crystal & case & theory & remark & log10 of the rate constant for desorption in s⁻¹ at 200 °C & log10 of the rate constant for desorption in s⁻¹ at 300 °C & log10 of the rate constant for desorption in s⁻¹ at 400 °C \\
\hline
Al(Me-amd)(CH$_{3}$)$_{2}$/CoAl(110) (Al/Co termination) & Me-amd: N,N'-dimethylacetamidinate & detailed balance with unit sticking on rev-vdW-DF2 & this method missed its lab check on binding energies; a bond is so stretched that an adsorbate may be little more than its pieces & -0.5 & 3.1 & 5.6 \\
Si-terminated hexagonal MoSi$_{2}$(10$\bar{1}$1) with adsorbed Si$_{2}$Cl$_{6}$ & - & detailed balance with unit sticking on optB88-vdW//rev-vdW-DF2 & the same calculation in rev-vdW-DF2 missed its lab check on binding energies & 9.9 & 11.0 & 11.8 \\
CHCOH adsorbed on Rh(211) & - & detailed balance with unit sticking on r2SCAN+rVV10//rev-vdW-DF2 & the same calculation in rev-vdW-DF2 missed its lab check on binding energies; the slab's lower magnetic state isn't used & -26.0 & -18.3 & -12.9 \\
Si$_{3}$H$_{8}$ adsorbed on the Co/Si-terminated CoSi(100) surface & - & detailed balance with unit sticking on optB88-vdW//rev-vdW-DF2 & the same calculation in rev-vdW-DF2 missed its lab check on binding energies; an adsorbate has partly split; some starts fell apart, so it may be short-lived & -14.1 & -8.3 & -4.3 \\
HI on the Si-terminated PtSi(011) surface (axes b < a < c) & - & detailed balance with unit sticking on optB88-vdW//rev-vdW-DF2 & the same calculation in rev-vdW-DF2 missed its lab check on binding energies; some starts fell apart, so it may be short-lived & 11.2 & 11.6 & 11.9 \\
Ru(10$\bar{1}$1) with adsorbed NHNH & - & detailed balance with unit sticking on optB88-vdW//rev-vdW-DF2 & the same calculation in rev-vdW-DF2 missed its lab check on binding energies & -16.8 & -10.8 & -6.6 \\
Cu(111) with adsorbed CH$_{3}$C(CH$_{2}$)OH & - & detailed balance with unit sticking on rev-vdW-DF2 & this method missed its lab check on binding energies & 10.3 & 11.3 & 11.9 \\
Mo(110) with adsorbed MoOF$_{4}$ & - & detailed balance with unit sticking on optB88-vdW//rev-vdW-DF2 & the same calculation in rev-vdW-DF2 missed its lab check on binding energies & -21.1 & -14.4 & -9.7 \\
ScCp2Cl adsorbed on Al/Sc-terminated Al3Sc(111) & - & detailed balance with unit sticking on optB88-vdW//rev-vdW-DF2 & the same calculation in rev-vdW-DF2 missed its lab check on binding energies & 2.2 & 4.9 & 6.7 \\
Al(CH$_{3}$)ClF/RuAl(100) (Al-terminated) & - & detailed balance with unit sticking on RPBE//rev-vdW-DF2 & the same calculation in rev-vdW-DF2 missed its lab check on binding energies & 2.4 & 5.1 & 7.0 \\
SiCl$_{4}$ adsorbed on the Ni/Si-terminated NiSi(111) surface & - & detailed balance with unit sticking on optB88-vdW//rev-vdW-DF2 & the same calculation in rev-vdW-DF2 missed its lab check on binding energies & 10.8 & 11.5 & 12.0 \\
N$_{2}$/NbSi$_{2}$(10$\bar{1}$2) (Si-terminated) & - & detailed balance with unit sticking on optB88-vdW//rev-vdW-DF2 & the same calculation in rev-vdW-DF2 missed its lab check on binding energies & 11.2 & 11.9 & 12.3 \\